crystal  symmetry  theory  bulk modulus [GPa]
Al5Ni4Pt  P4/mmm, #123  GGA-PBEsol  178
F6GeLiNa  P312, #149  PET-MAD-S 1.6 (machine-learned potential)  39